{"compound": "galena (PbS)", "system": "point defect O_S", "method": "HSE06", "distance between O and its nearest neighbor Pb in the 0 charge state [Å]": 2.30, "oxygen displacement from the lattice site in the 0 charge state [Å]": 0.74}